First-principles data

crystal	space group	case	method	result
Ga3AlAsSb3	P3m1	+1% equibiaxial strain in (10-10)	PBEsol	DOS within ~0.2 eV of E_F 0.035 states/eV per atom
Ti2Nb2VN5	R3m	+1.5% equibiaxial strain in (0001)	LDA	strain component in the direction normal to (0001) -1.398 %
In7P6As	R3m	+1.6% biaxial strain in the (0001) plane, other dimensions held	PET-OMat-S (machine-learned potential)	strain energy per atom 5.762 meV per atom; mean in-plane stress (negative in compression) 2.063 GPa
KNaH2S2	Pm	-1% equibiaxial strain in (001)	r2SCAN	lowest q = 0 optical phonon frequency ν_opt (minus sign if imaginary) 58.29 cm-1; ⟨ε_∞⟩ 2.904; direction-averaged n(0) 1.704